Computed values

When SrGe2 (P-3m1) is calculated with r²SCAN, the superconducting critical temperature Tc at μ* = 0.10 is 0.00 K and the superconducting critical temperature Tc at μ* = 0.16 is 0.00 K.